First-principles data

rhombohedral CoRh2SeS3 (R-3m, No. 166)
functional: r2SCAN
remark: doubtful: the cell and its end members may not have kept one structure
energy of mixing ΔE_mix (reference states: CoRh2S4 and CoRh2Se4, both in space group Fd-3m): 9.727 meV/atom